DFT results

[r2SCAN] Al₂GaAgLa (space group Imm2): bulk modulus = 81 GPa
[r2SCAN] SnPtBaSi₂ (space group I4mm): V/N = 22.3 Å³/atom